With DFT (r2SCAN), we obtain for NiRu2Sc3 in P4/mmm a formation energy of -0.61 eV atom⁻¹.